Computed values

| Crystal | Space group | Case | Theory | Remark | Result |
|---|---|---|---|---|---|
| Br₂Fr₅I₃ | C2/m | - | PET-MAD-S 1.6+D3(BJ) (machine-learned potential) | - | V/N 55.0 A^3/atom |
| MoSe₈Ta₂W | Pm | - | HSE06+D3(BJ) | - | electronic density of states near the Fermi level (within about 0.4 eV) 0.278 states/eV per atom |
| CdPbO3 | R-3 | - | MACE-MPA-0 (machine-learned potential) | - | B0 115 GPa |
| InN₂Sc | R3m | O on the N site (ON) (site 2 of 8), 1 of 24 replaced | r2SCAN+D3(BJ)-ATM | doubtful: the cell isn't fully relaxed | ΔE_sub -2.67 eV |
| In2Al2N3P | P3m1 | - | r²SCAN | - | cell length a 3.425 Å; c-axis lattice parameter 11.68 Å |
| MgSc2Pd4Sn | R-3m | neutral Sc-on-Pd antisite (next to 3 Mg, 6 Pd, 4 Sc and 1 Sn), 32-atom cell, from the pure elements | r2SCAN+SOC | doubtful: it includes the strain energy of another functional's geometry | E_form 1.75 eV |
| Fe₃Ge₂ | R-3m | - | GGA-PBEsol | - | lowest Γ-point phonon frequency excluding acoustic modes (imaginary reported as negative) 117.0 1/cm |
| PtPd9Ag2 | P4/mmm | Cd substituting for Ag, 1 in 4 | SevenNet-l3i5 (machine-learned potential) | - | ΔE_sub -1.03 eV |
| PTeY₂ | R-3m | - | HSE | - | electronic density of states near the Fermi level (within about 0.2 eV) 0.328 states/eV per atom; average electron speed at the Fermi level 6.690 10⁵ m/s |
| HgNaSe | C2/m | (010) slab, film 5.4 angstroms in thickness | GGA-PBEsol | - | E_vac − E_VBM 4.71 eV |
| Ba2AgCu | R3m | (11-20) surface, 4.6 Å film | GGA-PBEsol | - | electronic density of states near the Fermi level (within about 0.2 eV) 0.611 states/eV per atom |
| Nb2Ru2Au | P4/mbm | neutral Nb-on-Au antisite, 30-atom cell | r²SCAN | - | electronic density of states near the Fermi level (within about 0.4 eV) 0.691 states/eV per atom |
| MnMoV₂ | - | slab cut parallel to the (110) plane, ≈8-Å-thick layer | PBEsol+DMFT | - | largest long-lived d-shell local moment in the paramagnetic state 0.582 Bohr magnetons; maximum instantaneous local moment of a d shell 2.164 Bohr magnetons; ratio of the quasiparticle effective mass to the band mass 1.364 |
| BiNaRbTl | R3m | (11-20) slab, film 7.9 angstroms in thickness | HSE | - | theoretical energy gap 0.75 eV |
| Ta2V3Mo | R-3m | - | PET-OMAD-S (machine-learned potential) | - | aggregate shear-wave velocity VS 2.288 km/s; Debye temperature from elastic constants 310.4 K |
| FeV₂W | Fm-3m | (110) slab, film 4.2 angstroms in thickness | r²SCAN | doubtful: a missing or small moment may come from starting with too little spin, or none | vacuum work function 4.56 eV |
| Ni7GaP2 | I4/mmm | neutral Ni vacancy (10-fold site), 50-atom cell | r²SCAN | - | average displacement of first-nearest-neighbor atoms away from the defect site -0.009 Å; largest host-atom relaxation distance 0.056 Å |
| Nb₇Ta | I4/mmm | (100) slab, film 9.2 angstroms in thickness | MACE-MPA-0 (machine-learned potential) | - | surface formation energy 2.05 J/m2 |
| Sc₇Se₁₃TeY₇ | R3 | - | GGA-PBEsol | - | electronic density of states near the Fermi level (within about 0.4 eV) 0.546 states/eV per atom |
| Ag₄Hg₂SSe₇Sn₂ | Pm | - | SevenNet-0 (machine-learned potential) | - | formation enthalpy -0.26 eV per atom |
| GeTi₃ | Cmcm | (100) slab, film 9.0 angstroms in thickness | r²SCAN | - | surface formation energy 2.44 J/m2 |
| Ni₇Ti | Fm-3m | Mn on the Ti site (MnTi), 1 of 4 replaced | r²SCAN | - | ΔE_sub 0.65 eV |
| Al₄FeGa₂Y₂ | I4/mmm | - | MACE-MPA-0 (machine-learned potential) | - | VRH shear modulus G 47.37 GPa; E_VRH 118.6 GPa; maximum zone-centre vibrational frequency of the computational cell 335.9 1/cm; formation energy referenced to the Fm-3m phases of Y₂FeGa₆ and Y₂FeAl₆ 6.250 meV per atom; Poisson's ratio from the Hill-averaged bulk and shear moduli 0.251 |
| PtSc₂Sn | P4/mmm | - | PET-OMAD-S (machine-learned potential) | - | VRH shear modulus G 29.81 GPa; E_VRH 80.50 GPa; c11 121.8 GPa; c12 65.77 GPa; c13 78.66 GPa; c33 117.6 GPa |